Simulation summary

Task: estimate the r²SCAN result for a (211)-oriented surface of indium monosulfide (space group I4/mmm, #139) (S termination above In, from the bulk band edges).
Answer: conduction band minimum below the vacuum level 4.44 eV

Task: estimate the r²SCAN result for a (10$\bar{1}$0)-oriented surface of Ba$_{3}$Hf$_{2}$TiO$_{9}$ (space group P$\bar{3}$m1, #164) (a half layer of O termination above BaHfO, 2 O and BaHfO, from the bulk band edges).
Answer: conduction band minimum below the vacuum level 3.34 eV